Computed values

When Sc2RuBiO6 in R3, no. 146 is calculated with MACE-MPA-0 (machine-learned potential), the cell volume per atom is 13 A^3/atom.